According to r2SCAN, Co2N (Pbcn) has a mass density of 7.98 g/cc, a formation energy with respect to competing phases of 204 meV per atom, a cohesive energy (E_coh) of 4.55 eV atom⁻¹ and a DOS(EF) of 0.75 per eV per atom. In experiments on Co2N (Pnnm), the density is 7.66 g/cm³ (X-ray density).

According to r²SCAN+rVV10, Rh2PtSnBi2 (P63/mmc) has a mass density of 12.57 g/cc, a cohesive energy (E_coh) of 4.69 eV atom⁻¹ and a DOS(EF) of 0.468 per eV per atom.